First-principles data

Q: What does PBEsol give for a neutral Rh antisite on the Pt site in RhPtAl2 (P4/mmm, #123) (-2.25% biaxial strain in the (001) plane, 32-atom supercell)?
A: The DOS near EF (about ±0.4 eV) is 0.487 states/eV per atom.

Q: What does PBEsol give for Ru2PtNi(11-20) surface (P3m1, #156) (thickness t = 4.0 Å)?
A: The work function is 4.84 eV.

Q: What does PBEsol give for SiAl7 (P4/mmm, #123)?
A: The DOS near EF (about ±0.4 eV) is 0.412 states/eV per atom.

Task: estimate the LDA result for Sn3SSe5 (P31m, #157).
Answer: mean atomic volume 24.4 Å^3/atom

Q: What does PBE give for Fe6Co3PdNi2 (Cmmm)?
A: The DOS near EF (about ±0.4 eV) is 1.000 states/eV per atom, the spin polarization around the Fermi energy is -41.22 % and the maximum site-projected spin moment is 2.625 μB.

Task: estimate the EAM (force field) result for Fe3Co3PdPt2Ni3 (Pm) (remark: doubtful: the cell and its end members may not have kept one structure).
Answer: mixing energy relative to FeCoPtNi and FeCoPdNi in the Pm structure 4.721 meV/atom

Task: estimate the LDA result for In2Ga2AlAs5(010) surface (Cm, #8) (thickness t = 8.2 Å).
Answer: γ_surf 0.72 J m⁻²

Q: What does PBE+D3(BJ) give for substitutional P on the Te site (site 2 of 2) in mitrofanovite Pt3Te4 (1 out of 16)?
A: The a-axis lattice constant is 3.979 Å, the lattice parameter c is 34.74 Å, the average distance from the impurity site to the 3 nearest atoms is 2.451 Å and the relative change in volume per atom is -1.419 %.